crystal & symmetry & lab value & method & ε$_{∞}$ (r2SCAN) \\
\hline
Mg2NbN3 & Cmc21 & - & r²SCAN & 5.25 \\
NaCl-type strontium monoselenide & - & electronic permittivity = 4.24 & r²SCAN & 4.69 \\
Na$_{2}$LiAlH$_{6}$ & Fm$\bar{3}$m, #225 & - & r²SCAN & 3.32 \\
RbLiF$_{2}$ & C2/c, #15 & - & r²SCAN & 2.00 \\
Rb$_{2}$Cu$_{2}$TiS$_{4}$ & P4$_{2}$/mcm, #132 & - & r²SCAN & 5.07 \\
KLi$_{2}$AuO$_{2}$ & Pnnm, #58 & - & r²SCAN & 3.97 \\
NaLaTiO$_{4}$ & Ama2, #40 & - & r²SCAN & 3.78 \\
NaBrF4 & I4/mcm & - & r²SCAN & 2.45 \\
Bi$_{3}$TaO$_{7}$ & P$\bar{1}$, #2 & - & r²SCAN & 5.77 \\
PbSnO$_{2}$ & Pmma, #51 & - & r²SCAN & 6.72 \\
tricalcium diarsenide & P$\bar{4}$m2, #115 & - & r²SCAN & 7.76 \\
potassium metaphosphate & R3m, #160 & - & r²SCAN & 2.20 \\
Th$_{2}$AsON & Cmme, #67 & - & r²SCAN & 10.87 \\
RbSnSb & P63mc & - & r²SCAN & 9.74 \\
LuYO2I2 & P4mm & - & r²SCAN & 4.54 \\
BaThV$_{2}$O$_{8}$ & I$\bar{4}$m2, #119 & - & r²SCAN & 3.91 \\